According to r2SCAN with half a core hole, an O atom (neighbours Ga at 1.85 Å (which has 4 O), Ga at 1.91 Å (4 O), Ga at 1.91 Å (4 O)) in amorphous oxide of In and Ga in the atomic ratio 1:1 (quenched structure 2, no defects, broadening of 1 eV, energy axis shifted so the ZnO peak matches experiment) (remark: not checked against measurements; a learned potential made the glass) has an O K-edge XAS peak cross-section (1st of 2 peaks) of 1.54 Mb and an O K-edge absorption cross section at the 2nd of 2 peaks of 0.51 Mb.
At the r2SCAN with half a core hole level, an O atom (of a hydroxyl; neighbours Ga at 1.88 Å (which has 4 O), In at 2.17 Å (5 O); H at 0.977 Å; 0.98 Å from the defect) at interstitial H (charge +1; as a hydroxyl; nearest metals Ga at 2.3 Å, Zn at 2.5 Å, In at 2.6 Å, Ga at 2.8 Å and Zn at 3.4 Å) in amorphous InGaZnO4 of low density (5.24 g/cm³) (1 eV broadening, energy scale calibrated to ZnO's measured peak) (remark: not checked against measurements; a learned potential made the glass; includes a lasting rearrangement of the glass) shows a σ_peak of the O K-edge absorption (single peak) of 1.32 Mb.